SrGaP in P4/nmm by HSE06 → heat of formation -0.75 eV atom⁻¹
Ge2SSe3 in C2/m by PET-OMat-S (machine-learned potential) (remark: doubtful: it includes the strain energy of another functional's geometry) → heat of formation -0.12 eV atom⁻¹
AuMgCu2 in P4/mmm by OFR2 → heat of formation -0.20 eV atom⁻¹
Al5Sb3Se3 in Pmm2 by PBEsol → heat of formation -0.39 eV atom⁻¹
Mg4GeSe5 in I4/m by HSE06 (remark: doubtful: the cell's symmetry or starting geometry may have kept it from a lower structure) → heat of formation -1.14 eV atom⁻¹
CdMg3Se2STe in Cm by vdW-DF3-opt1 → heat of formation -1.05 eV atom⁻¹
LaTi2Al4 in I4/mmm by WC → heat of formation -0.38 eV atom⁻¹
MnGe2I6 in C2/m by SCAN+rVV10 → heat of formation -0.70 eV atom⁻¹
PtCu2Sn2 in P-6m2 by PET-MAD-S 1.6 (machine-learned potential) → heat of formation -0.12 eV atom⁻¹
InGa2AlAsSb3 in Cm by PBEsol+D3(BJ) (remark: doubtful: it includes the strain energy of another functional's geometry) → heat of formation -0.08 eV atom⁻¹
Al3BP4 in P-4m2 by PBEsol → heat of formation -0.36 eV atom⁻¹
Ba4CaS5 in R-3m by r²SCAN+SOC (remark: doubtful: it includes the strain energy of another functional's geometry) → heat of formation -2.42 eV atom⁻¹